Simulation summary

When TaWPt6 (P-6m2) is calculated with SCAN, the density of states within about 0.2 eV of the Fermi energy is 0.373 states/eV per atom.
We ran r2SCAN+SOC on Ag4Cd2InGa (Cmmm) and found that its density of states within about 0.2 eV of the Fermi energy is 0.251 states/eV per atom.
When Hf2ZrTaSi2 (Fmm2) is calculated with optB86b-vdW, the density of states within about 0.2 eV of the Fermi energy is 0.419 states/eV per atom.
When Au2HgGeTe4 (I-42m) is calculated with HISS, the density of states within about 0.2 eV of the Fermi energy is 0.014 states/eV per atom.
We ran HSE12 on HfNi6Al (P-6m2) (using the HfNi6Sn cell parameters) and found that its density of states within about 0.2 eV of the Fermi energy is 0.201 states/eV per atom.
We ran r2SCAN+SOC on Ni4AlGe3 (Im-3m) and found that its density of states within about 0.2 eV of the Fermi energy is 0.378 states/eV per atom.
When ScSb (scandium antimonide) (P63/mmc) (P = 0.5 GPa) is calculated with N12, the density of states within about 0.2 eV of the Fermi energy is 0.273 states/eV per atom and the avg. Fermi velocity v_F is 5.250 10⁵ m/s.
When V3In (Pm-3n) (P = 6 GPa) is calculated with DFT-PBEsol, the density of states within about 0.2 eV of the Fermi energy is 1.887 states/eV per atom.
We ran DFT-PBEsol on NiAs-type CrS (P63/mmc) (on the lattice of NbS) and found that its density of states within about 0.2 eV of the Fermi energy is 0.856 states/eV per atom, its avg. Fermi velocity v_F is 3.225 10⁵ m/s, its spin polarization near E_F is -14.61 % and its max. atomic spin moment m_s is 2.869 Bohr magnetons. Measurements on unstrained CrS (monoclinic, C2/c) find an ordered moment of 3.4 μB (for Cr, neutron diffraction).
We ran revTPSS on SnCuGe (F-43m) (remark: doubtful) and found that its density of states within about 0.2 eV of the Fermi energy is 0.478 states/eV per atom and its avg. Fermi velocity v_F is 10.18 10⁵ m/s.
We ran rev-vdW-DF2 on CaAlSi (P4/nmm) and found that its density of states within about 0.2 eV of the Fermi energy is 0.641 states/eV per atom.
When Ni2In-type Mg2Sn (P63/mmc) is calculated with DFT (LDA), the density of states within about 0.2 eV of the Fermi energy is 0.389 states/eV per atom.
When Ti2NbSi2 (P4/mbm) (+1.5% uniaxial strain along [110]) is calculated with OFR2, the density of states within about 0.2 eV of the Fermi energy is 0.470 states/eV per atom, the strain energy per atom is 2.812 meV atom⁻¹ and the stress along the uniaxial loading direction (positive for tension) is 4.060 GPa.
When TaPd2 (Immm) is calculated with DFT-PBEsol (remark: doubtful: the average over energy may be far from the value at the Fermi level itself, and can even change the other way), the density of states within about 0.2 eV of the Fermi energy is 0.584 states/eV per atom.
When Ta2CrTiMn2 (C2/m) is calculated with DFT-r2SCAN (remark: doubtful), the density of states within about 0.2 eV of the Fermi energy is 0.633 states/eV per atom, the spin polarization near E_F is 36.55 % and the max. atomic spin moment m_s is 2.332 Bohr magnetons.
When SrCaPt3Zn (R3m) (-1.5% uniaxial strain along [1-100]) is calculated with DFT-PBEsol, the density of states within about 0.2 eV of the Fermi energy is 0.290 states/eV per atom, the strain energy per atom is 2.322 meV atom⁻¹ and the stress along the uniaxial loading direction (positive for tension) is -2.667 GPa.